Calculated properties

crystal; space group; system; expt.; method; remark; E_form [eV per atom]
monoclinic Hf₂TiSiO₈; Pm; -; -; MACE-MPA-0 (machine-learned potential); -; -3.23
vacancy-ordered double perovskite cesium tellurium iodide; -; -; -; PET-OMat-S (machine-learned potential); -; -0.97
monoclinic SnCuO₂; Cm; -; -; rVV10; -; -0.93
monoclinic Ga₂AsN; Cm; -; -; r2SCAN; -; -0.35
orthorhombic silver nitrite (AgNO₂); Imm2; 2D form, 1-layer; -; MACE-MPA-0+D3(BJ) (machine-learned potential); -; -0.16
Bi4AsTe2Se2Br; Cm; -; -; PET-OMat-S+D3(BJ) (machine-learned potential); -; -0.27
chalcopyrite copper gallium diselenide; -; -; formation enthalpy -316.6 kJ/mol; PBE; doubtful: it includes the strain energy of another functional's geometry; -0.47
FeAl2B6; R-3m; -; -; PBE; -; -0.07
In₂GaSe₃; -; 2D form; -; PET-OMAD-S (machine-learned potential); -; -0.48
monoclinic CsGeBr₂Cl; Cm; -; -; PBE+D3(BJ); -; -1.53
rhombohedral PbSiGe₂; R3m; -; -; PET-MAD-S 1.6 (machine-learned potential); -; 0.22
Au3CuSn4; C2/m; -; -; PET-OMAD-S (machine-learned potential); -; -0.17